Computed values

crystal & space group & case & functional & remark & result & lab value \\
\hline
Co3O4 & Fd-3m & - & GGA-PBEsol & not the ground state & crystallographic density D$_x$ 6.289 g/cc; average nearest-neighbor distance 1.900 Å; lattice parameter a 7.982 Å; average distance from the Co site to its first coordination shell 1.901 Å & density = 6.07 g/cm³ (spinel), a = 8.11 Å (spinel) \\
monoclinic Sr$_2$HfTiO$_6$ & No. 12 & - & GGA-PBEsol & - & crystallographic density D$_x$ 6.546 g/cc; average nearest-neighbor distance 2.084 Å; lattice parameter a 9.730 Å; b-axis length 5.627 Å; c lattice constant 5.657 Å; conventional-cell β 125.4 ° & - \\
HfWO5 & C2/m & Cm order with 71% unlike pairs & GGA-PBEsol & - & crystallographic density D$_x$ 7.479 g/cc; average nearest-neighbor distance 1.887 Å; lattice parameter a 7.711 Å; b-axis length 7.798 Å; c lattice constant 6.831 Å; conventional-cell β 107.0 ° & - \\
cubic HfNb & No. 221 & - & GGA-PBEsol & - & crystallographic density D$_x$ 11.76 g/cc; average nearest-neighbor distance 2.920 Å; lattice parameter a 3.372 Å; min. NN distance for Nb 2.920 Å & - \\
NiAs-type TiSb & No. 194 & - & GGA-PBE & - & crystallographic density D$_x$ 6.371 g/cc; average nearest-neighbor distance 2.809 Å; lattice parameter a 4.051 Å; c lattice constant 6.222 Å; average of the 8 shortest interatomic distances from the Ti site 2.884 Å & a = 4.07 Å (NiAs type, X-ray diffraction) \\
In8P3As2Sb3 & P3m1 & - & GGA-PBE & - & crystallographic density D$_x$ 5.137 g/cc; average nearest-neighbor distance 2.674 Å; lattice parameter a 4.423 Å; c lattice constant 29.13 Å; average of the 4 shortest interatomic distances from the In site 2.719 Å & - \\
tetragonal NbOCl$_3$ & No. 113 & +3.6% axial strain in the [100] direction & r²SCAN+D3(BJ) & - & crystallographic density D$_x$ 3.069 g/cc; strain averaged over the two transverse directions -0.878 % & unstrained NbOCl3 (P42/mnm): density = 3.05 g/cm³ \\
tetragonal SnWTe$_8$ & No. 89 & - & GGA-PBE & - & crystallographic density D$_x$ 6.231 g/cc; average nearest-neighbor distance 2.892 Å; lattice parameter a 6.606 Å; c lattice constant 8.081 Å; average of the 8 shortest interatomic distances from the Sn site 3.267 Å & - \\
orthorhombic Zr$_2$HfN$_3$ & No. 71 & - & GGA-PBEsol & - & crystallographic density D$_x$ 9.575 g/cc; average nearest-neighbor distance 2.248 Å; lattice parameter a 3.205 Å; b-axis length 4.530 Å; c lattice constant 9.627 Å; average of the 6 shortest interatomic distances from the Hf site 2.242 Å & - \\
cubic FeAl & No. 221 & - & GGA-PBEsol & - & crystallographic density D$_x$ 5.968 g/cc; average nearest-neighbor distance 2.465 Å; lattice parameter a 2.846 Å; average of the 8 shortest interatomic distances from the Fe site 2.465 Å & density = 5.56 g/cm³, a = 2.903 Å (CsCl type) \\
tetragonal WIrO$_4$ & No. 113 & - & GGA-PBEsol & - & crystallographic density D$_x$ 11.03 g/cc; average nearest-neighbor distance 1.952 Å; lattice parameter a 4.581 Å; c lattice constant 6.313 Å; average of the 6 shortest interatomic distances from the Ir site 2.040 Å & - \\
InGa3As4 & Cc & - & GGA-PBEsol & - & crystallographic density D$_x$ 5.347 g/cc; average nearest-neighbor distance 2.478 Å; lattice parameter a 8.158 Å; b-axis length 14.14 Å; c lattice constant 7.852 Å; conventional-cell β 121.2 ° & - \\
rhombohedral Mg$_5$In & No. 155 & - & r²SCAN & - & crystallographic density D$_x$ 2.926 g/cc; average nearest-neighbor distance 3.144 Å; lattice parameter a 5.448 Å; c lattice constant 15.65 Å; average of the 12 shortest interatomic distances from the In site 3.162 Å & - \\
MoPtS3Se & Pm & - & r²SCAN+rVV10 & - & crystallographic density D$_x$ 6.270 g/cc; average nearest-neighbor distance 2.388 Å; lattice parameter a 5.748 Å; b-axis length 3.413 Å; c lattice constant 6.309 Å; conventional-cell β 94.13 ° & - \\
hexagonal Hf$_6$BiSb & No. 187 & - & GGA-PBE & - & crystallographic density D$_x$ 13.16 g/cc; average nearest-neighbor distance 3.090 Å; lattice parameter a 6.273 Å; c lattice constant 5.189 Å; average of the 12 shortest interatomic distances from the Hf site 3.147 Å & - \\
hexagonal GaS & No. 186 & - & PBE+D3(BJ) & - & crystallographic density D$_x$ 3.892 g/cc; average nearest-neighbor distance 2.355 Å; lattice parameter a 3.607 Å; c lattice constant 30.83 Å; min. NN distance for Ga 2.355 Å & GaS (P63/mmc): density = 3.86 g/cm³ (298 K) \\
antifluorite Mg$_2$Pb & - & +1.5% axial strain in the [001] direction & GGA-PBEsol & - & crystallographic density D$_x$ 5.301 g/cc; average nearest-neighbor distance 2.964 Å; shortest Mg–neighbor distance in the first coordination shell 2.964 Å; maximum first-shell Mg–neighbour separation r$_{max}$ 2.964 Å; strain averaged over the two transverse directions -0.419 % & unstrained Mg2Pb (antifluorite, Fm-3m): density = 5.1 g/cm³ \\
trigonal MgCdCa$_2$O$_4$ & No. 156 & - & GGA-PBE & - & crystallographic density D$_x$ 3.785 g/cc; average nearest-neighbor distance 2.180 Å; lattice parameter a 3.913 Å; c lattice constant 18.59 Å; average of the 4 shortest interatomic distances from the Ca site 2.287 Å & - \\
SrCaZr2O6 & Imm2 & - & r²SCAN & - & crystallographic density D$_x$ 4.976 g/cc; average nearest-neighbor distance 2.156 Å; lattice parameter a 5.801 Å; b-axis length 8.101 Å; c lattice constant 5.768 Å; average of the 6 shortest interatomic distances from the Zr site 2.098 Å & - \\
cubic K$_3$PCl$_6$ & No. 225 & - & r²SCAN & - & crystallographic density D$_x$ 2.003 g/cc; average nearest-neighbor distance 2.726 Å; lattice parameter a 10.62 Å; average of the 6 shortest interatomic distances from the P site 2.405 Å & - \\
rhombohedral ScYLu$_2$O$_6$ & No. 155 & at 12 GPa & GGA-PBEsol & - & crystallographic density D$_x$ 7.847 g/cc; average nearest-neighbor distance 2.048 Å; relative volume variation -7.138 % & - \\
Ga2NP & P3m1 & - & GGA-PBEsol & - & crystallographic density D$_x$ 4.953 g/cc; average nearest-neighbor distance 2.086 Å; lattice parameter a 3.513 Å; c lattice constant 17.35 Å & - \\
trigonal Cu$_2$MgHfSe$_4$ & No. 164 & - & GGA-PBEsol & - & crystallographic density D$_x$ 5.829 g/cc; average nearest-neighbor distance 2.330 Å; lattice parameter a 3.757 Å; c lattice constant 15.05 Å; average distance from the Se site to its first coordination shell 2.495 Å & - \\
Tl2LiInCl6 & P-3m1 & - & GGA-PBE & - & crystallographic density D$_x$ 4.324 g/cc; average nearest-neighbor distance 2.704 Å; lattice parameter a 7.201 Å; c lattice constant 6.356 Å; average of the 6 shortest interatomic distances from the Li site 2.614 Å & - \\